DFT results

Task: estimate the GGA-PBEsol result for Y-doped wurtzite GaN with Y on 33.3% of cation sites ((0001) layer under equibiaxial strain of +3%, one Ga₃₂Y₁₆N₄₈ special quasi-random cell, domain-wall-free polarity inversion through the h-BN-like layered structure) (remark: the same calculation in r2SCAN+rVV10 missed its lab check; real films switch at far lower fields).
Answer: homogeneous-switching coercive field from the path's steepest slope, forward 19.1 MV/cm and intrinsic switching field from the maximum slope of the energy path, backward 19.2 MV/cm

Q: What does LDA give for polar orthorhombic (Pca21) HfO2 with Al on 12.5% of the cation sites and F on 6.25% of the anion sites (stress-free, one quasi-random Hf28Al4O60F4 cell, uniform polarization reversal with oxygen crossing the cation planes, through Pbcm) (remark: the same calculation in r2SCAN+rVV10 missed its lab check; a more distorted form of the stress-free polar phase is lower; real films switch at far lower fields)?
A: The homogeneous-switching coercive field from the path's steepest slope, forward is 15.8 MV/cm and the intrinsic switching field from the maximum slope of the energy path, backward is 14.7 MV/cm.

Task: estimate the LDA result for polar orthorhombic (Pca21) HfO₂ with 50% Zr on the cation sites, the dopants filling adjacent cation planes in turn, normal to the b axis (no applied stress, Hf₁₆Zr₁₆O₆₄ supercell, polarization reversed uniformly by way of the tetragonal phase) (remark: the same calculation in r2SCAN+rVV10 missed its lab check; real films switch at far lower fields).
Answer: homogeneous-switching coercive field from the path's steepest slope, forward 14.9 MV/cm and intrinsic switching field from the maximum slope of the energy path, backward 14.9 MV/cm

Q: What does LDA give for polar orthorhombic (Pca21) ZrO₂ with Yb on 6.25% of the cation sites and compensating vacancies on 1.56% of the O sites (fully relaxed, one Zr₃₀Yb₂O₆₃ SQS, uniform shift-across (SA) switching path through Pbcm, O passing through the cation planes) (remark: the same calculation in r2SCAN+rVV10 missed its lab check; real films switch at far lower fields)?
A: The homogeneous-switching coercive field from the path's steepest slope, forward is 16.2 MV/cm and the intrinsic switching field from the maximum slope of the energy path, backward is 14.8 MV/cm.

Q: What does r2SCAN+rVV10 give for polar orthorhombic (Pca21) Hf₀.₅Zr₀.₅O₂ with La on 6.25% of the cation sites and compensating vacancies on 1.56% of the O sites (biaxially strained (+2%) (001) film, single Hf₁₅Zr₁₅La₂O₆₃ SQS, coherent polarization reversal, O-crossing path through Pbcm (cation planes traversed)) (remark: this method missed its lab check; real films switch at far lower fields)?
A: The homogeneous-switching coercive field from the path's steepest slope, forward is 15.7 MV/cm and the intrinsic switching field from the maximum slope of the energy path, backward is 15.2 MV/cm.

Q: What does r2SCAN+rVV10 give for polar orthorhombic (Pca21) HfO₂ with Sn on 12.5% of the cation sites (fully relaxed, one Hf₂₈Sn₄O₆₄ SQS, uniform shift-across (SA) switching path through Pbcm, O passing through the cation planes) (remark: this method missed its lab check; real films switch at far lower fields)?
A: The homogeneous-switching coercive field from the path's steepest slope, forward is 16.7 MV/cm and the intrinsic switching field from the maximum slope of the energy path, backward is 16.7 MV/cm.

Q: What does r2SCAN+rVV10 give for polar orthorhombic Hf₀.₅Zr₀.₅O₂ (space group Pca2_1) with 12.5% of the cations replaced by La and 12.5% by Nb (no applied stress, one quasirandom Hf₁₂Zr₁₂La₄Nb₄O₆₄ supercell, single-domain homogeneous reversal by way of the T phase (P4_2/nmc)) (remark: this method missed its lab check; real films switch at far lower fields)?
A: The homogeneous-switching coercive field from the path's steepest slope, forward is 4.0 MV/cm and the intrinsic switching field from the maximum slope of the energy path, backward is 6.6 MV/cm.

Q: What does GGA-PBEsol give for polar orthorhombic (Pca21) Hf₀.₅Zr₀.₅O₂ with Ge on 6.25% of the cation sites (film orientation (111), biaxial strain 0%, one Hf₁₅Zr₁₅Ge₂O₆₄ SQS, switching path: uniform, via tetragonal) (remark: the same calculation in r2SCAN+rVV10 missed its lab check; real films switch at far lower fields)?
A: The homogeneous-switching coercive field from the path's steepest slope, forward is 8.5 MV/cm and the intrinsic switching field from the maximum slope of the energy path, backward is 9.3 MV/cm.